Calculated properties

Calculations on TaRh5 (Cmmm) with PBEsol yield an elastic Debye temperature of 467.0 K.
With PBEsol, we obtain for Ga2B2As3Sb (Cm) an elastic Debye temperature of 391.1 K.
With r2SCAN, we obtain for Hf2MoRu (P4/mmm) an elastic Debye temperature of 290.6 K.
Calculations on Cd3Mg3S4Te2 (P3m1) with PBEsol yield an elastic Debye temperature of 216.8 K.
Calculations on Ti5Pt (Cmmm) with r2SCAN yield an elastic Debye temperature of 318.2 K.
With PBEsol, we obtain for MoTaW4 (Cmmm) an elastic Debye temperature of 371.6 K.
With PET-MAD-S 1.6 (machine-learned potential), we obtain for Si2Se3O (C2) an elastic Debye temperature of 287.6 K.
Calculations on Hg2AgAlTe4 (I-42m) with r2SCAN yield an elastic Debye temperature of 160.2 K.
With HSE03, we obtain for NaCuS (P6_3/mmc) an elastic Debye temperature of 335.8 K.
With PBEsol, we obtain for Ba2MgSe2I2 (I4/mmm) an elastic Debye temperature of 182.6 K.
Calculations on Ga2AlPN2 (Imm2) with PET-OMAD-S (machine-learned potential) yield an elastic Debye temperature of 527.5 K.
With HSE06, we obtain for TiNbGaAl (Pmmm) an elastic Debye temperature of 454.9 K.
Calculations on K2TeBr4 (I4/mmm) with LDA yield an elastic Debye temperature of 153.4 K.
With PBEsol, we obtain for NaGeP (P63mc) an elastic Debye temperature of 347.2 K.
With LDA, we obtain for ZrAl2Ga (I4/mmm) an elastic Debye temperature of 519.8 K.
With GFN1-xTB (tight binding), we obtain for Al3Ga2PAs4 (Imm2) an elastic Debye temperature of 323.1 K.